Experimentally, FePd3 (Cu3Au type, Pm-3m) has a saturation moment per atom of 1 μB (approximate value).
Q: What does optPBE-vdW give for FePd3 (space group R-3m, rhombohedral)?
A: The net moment is 1.04 μB per atom.

Q: What does sX-LDA give for Gd3ScN (space group Pm-3m)?
A: The net moment is 5.19 μB per atom.

Task: estimate the WC result for Fe2Pd3Ni (space group C2/m, monoclinic).
Answer: net moment 1.28 μB per atom

Q: What does r²SCAN give for Mg5NiO6 (space group C2/m, monoclinic)?
A: The net moment is 0.17 μB per atom.

Q: What does r2SCAN+D3(BJ)-ATM give for Cs2MoF5 (space group P4/mmm, tetragonal) (remark: not the ground state)?
A: The net moment is 0.38 μB per atom.

Task: estimate the DFT-LDA result for MnCu2Ga (space group Fm-3m, cubic).
Answer: net moment 0.83 μB per atom

Task: estimate the r²SCAN result for CrCu3 (space group Fm-3m, cubic) (remark: not the ground state).
Answer: net moment 0.96 μB per atom

Task: estimate the HSE12s result for NaEuS2 (space group R-3m, rhombohedral).
Answer: net moment 1.50 μB per atom

Q: What does PBEsol+SOC give for CsRbNiO2 (space group Cmcm, orthorhombic)?
A: The net moment is 0.40 μB per atom.

Q: What does DFT-LDA give for FeRhCu4 (space group Amm2)?
A: The net moment is 0.51 μB per atom.

Task: estimate the AM05 result for MnFe2Al3 (space group Cmmm, orthorhombic).
Answer: net moment 0.00 μB per atom

Task: estimate the PBEsol+SOC result for MnRuZn4 (space group P4/mmm, tetragonal).
Answer: net moment 0.45 μB per atom